Calculated properties

the aqueous cleavage of the Si-Si bond of SiH(OH)-Si on an edge of a ten-atom cage cut from silicon and capped with H, as on a (100) face (a cluster model of silicon) by HF with H3O⁺, 3 further explicit waters, etchant at 1 mol/L, its parts already together, associative path | LC-ωPBE-D3(BJ)/SMD//B3LYP-D4 (remark: this method missed its lab check) | free energy of activation ΔG_act (25 °C, max. rise from reactants or any prior minimum) 120.5 kJ mol⁻¹ | log₁₀(k_TST/s⁻¹) per bond (25 °C, [preassociated etchant] = 1 M) -8.3
a CuInP2S6-type monolayer of CuAlP2S6, in a form with the mobile ion in the middle plane, moved towards the other metal, on the polar form's lattice | r²SCAN (remark: not checked against measurements) | total energy minus that of the polar form 213.93 meV per 10-atom cell
reaction Al(Cp)* → Al* + (Cp)* on Al-terminated D023-ZrAl3(110) | RPBE//rev-vdW-DF2 (remark: this method puts whole depositions too far uphill) | ΔE_rxn (species adsorbed separately) 0.08 eV
NiAl (CsCl prototype), Σ5 (210)[001] symmetric tilt GB, W on Al site, one solute atom per 0.73 nm² | RPBE (remark: not checked against measurements) | solute-induced change in the work of separation per solute atom in the Rice-Wang model, lowest-energy site on either fracture surface (negative = embrittling) 0.42 eV
*CH2CHCHCH2 → *CH2CHCHCH + *H on Ni2Al3(10-11) (Al-terminated) | harmonic transition-state theory on RPBE//rev-vdW-DF2 | log10 of the rate constant of the forward reaction in s⁻¹ at 200 °C -4.9 | log10 of the rate constant of the forward reaction in s⁻¹ at 300 °C -1.7 | log10 of the rate constant of the forward reaction in s⁻¹ at 400 °C 0.5 | log10 of the reverse rate coefficient in s⁻¹ per surface site at 300 °C, for unit coverages of the reacting species 1.9 | reactive sticking coefficient at 300 °C (log10) -5.3
alpha-Al2O3 in R-3c, #167, Hf–vacancy defect pair (Hf_Al–V_Al), charge -3, spin 1/2, about C1 symmetry, nucleus: Al with 6 O at 1.81 to 2.00 Å, 3.42 Å from the atom with the most spin | r2SCAN on HSE06 geometries (remark: the isotropic part lacks core polarization) | ²⁷Al isotropic hyperfine coupling constant 19.9 MHz | b(²⁷Al) = (A∥ − A_iso)/2 0.86 MHz
a free-standing (101) film of 6 cation layers cut from anatase (I41/amd) TiO2, 2×1 cell, bare, doped with 1 Sr for Ti and 1 O vacancy per 39 Å² cell, dopants in the second cation layer | r2SCAN on r2SCAN+rVV10 geometries (remark: the same calculation in r2SCAN+rVV10 missed its lab check) | segregation energy from the film center, negative if favorable -0.587 eV per Sr
interstitial oxygen near the interface between amorphous HfO2 and the underlying amorphous Al2O3, 0.9 Å into the amorphous Al2O3 from interface 2, bonded to 2 O at charge +2, bonded to 2 Al + 2 Hf at charge -2 | TASK (remark: one site in one model; includes a wider rearrangement of the stack; the defect moves or rebonds away from this site; not converged with the cell's size; the same calculation in HSE06 missed its lab check) | effective electron correlation energy, U_eff, of the defect in charge state -1 -0.25 eV
interstitial H in amorphous In-Zn-O with an In/Zn atomic ratio of 1/1, 162-atom sample no. 7, Fermi level at the conduction band minimum, against ½H2 | HISS (remark: a learned potential made the glass; the activation energy is too high, to judge by measurements) | formation plus migration energy for long-range diffusion, from the lowest-energy site, charge state +1 0.07 eV
the aqueous half-reaction [Ru(NH3)2(H2O)4]⁴⁺ + e⁻ ⇌ [Ru(NH3)2(H2O)4]³⁺ | r2SCAN-D4/SMD//B3LYP-D4 with no outer waters and a literature proton hydration energy (remark: the same calculation in ωB97M-V/SMD missed its lab check; the method's mean absolute error on like measurements is 0.26 V) | standard electrode potential relative to the standard hydrogen electrode (SHE) 2.24 V
solid Zr(C8H14NO2)2(NEt2)2 (C8H14NO2 has SMILES COCCN=C(C)C=C(C)[O-]), molecular crystal, space group P21/c, 4 formula units per primitive cell | PBE0-D4//rev-vdW-DF2 (remark: the same calculation in rev-vdW-DF2 missed its lab check on differences between like compounds) | static sublimation energy without vibrational contributions 125.5 kJ mol⁻¹ | Δ_subH at 298 K (approximated by static Δ_subE − 2RT) 120.5 kJ mol⁻¹ | D4 dispersion contribution to the static sublimation energy 155.5 kJ mol⁻¹
4-layer stack of GaS in AbbA CaaC AccA CbbC stacking, sites lettered from the bottom, anions in capitals | rev-vdW-DF2 (remark: not checked against measurements) | electrostatic potential offset of layer 2 relative to layer 1 (averaged over each layer's atoms, layers labelled from the bottom) 25.9 mV | electrostatic potential offset of layer 3 relative to layer 2 (averaged over each layer's atoms, layers labelled from the bottom) 0.0 mV | electrostatic potential offset of layer 4 relative to layer 3 (averaged over each layer's atoms, layers labelled from the bottom) -25.9 mV
(010) surface of α-MoO3 with 1.5 HBr per nm² adsorbed on the clean surface, 1.29 nm² cell | r2SCAN+rVV10 (remark: from a provisional projection; the slab may be too thin) | average Br–H ICOHP of added Br bonded to 1 H -6.90 eV | mean ICOBI per Br–H bond, added Br with 1 H neighbours 0.92
Hf0.5Zr0.5O2 (polar orthorhombic, No. 29) doped with Al and P on 3.12% and 3.12% of the cation sites respectively, stress-free, one quasi-random Hf15Zr15AlPO64 cell, single domain, axis 1 the long one and 3 along the polarization as counted from fluorite | LDA (remark: not checked against measurements) | C44 77 GPa | C55 72 GPa | C66 106 GPa
amorphous InGaO_x (In/Ga = 1/2), Ga atom (with a share of the trapped electrons; neighbours O at 1.84, 1.84 and 1.99 Å; nearest metal In at 2.54 Å; 4.52 Å from the defect) at interstitial H (charge -1; as a hydroxyl; nearest metals Ga at 2.5 Å, In at 2.7 Å, Ga at 3.1 Å, In at 3.2 Å and Ga at 3.2 Å) | r²SCAN (remark: not checked against measurements; a learned potential made the glass; the structure isn't a minimum in HSE06; metals trap two of the electrons, and in HSE06 such forms are almost never as stable as charge +1; includes a lasting rearrangement of the glass; without the cell's charged background, about 0.2 eV higher per unit of positive charge; with the core hole its sign may differ) | initial-state Ga 1s core-level shift (CLS) from the mean Ga binding energy in the defect-free film 0.00 eV | initial-state chemical shift of the Ga 1s XPS binding energy from the same atom's defect-free value 0.12 eV
BiSbTe3 in P2/m, #10, substitutional Sn on the Sb site, an ordered alloy | DD-RSH-CAM + a hydrogenic model with r2SCAN's band mass (remark: an unsure finite-size correction; spin-orbit coupling matters here, and is left out; this method missed its lab check) | (0/-) thermodynamic transition level above the valence band edge 0.00 eV | (0/-) thermodynamic transition level below the conduction band edge 0.47 eV